Compound; Symmetry; Case; Functional; Result
SnAu2Ag; Cmc2_1, No. 36; -; HSE; density of states within about 0.4 eV of the Fermi level 0.240 states/eV per atom
Mn2ZrLiSe6; P-3m1, No. 164; -; HSE; "density of states within about 0.4 eV of the Fermi level 0.239 states/eV per atom; spin polarisation near the Fermi level 96.16 %; largest spin moment on one atom 4.054 μB"
TiV3; Fm-3m; -; LDA; density of states within about 0.4 eV of the Fermi level 1.835 states/eV per atom
NiAs-type cobalt monoantimonide(11-20) surface; P6_3/mmc, No. 194; 7.6 Å thick film; HSE; density of states within about 0.4 eV of the Fermi level 0.527 states/eV per atom
In2PdZr; P4/mmm, No. 123; In_i (q = 0), simulation box of 32 atoms; SCAN+rVV10; density of states within about 0.4 eV of the Fermi level 0.414 states/eV per atom
ordered Hf0.75Ti0.25N; Cmmm, No. 65; -; LDA; density of states within about 0.4 eV of the Fermi level 0.371 states/eV per atom
Al9NiMo2; P1, No. 1; -; r²SCAN+rVV10; density of states within about 0.4 eV of the Fermi level 0.439 states/eV per atom
MnAu2; Pnma; Zn substituting for Mn, 1 in 8; HSE; "density of states within about 0.4 eV of the Fermi level 0.288 states/eV per atom; spin polarisation near the Fermi level -2.51 %; net spin moment of the cell 4.458 μB; largest spin moment on one atom 4.502 μB"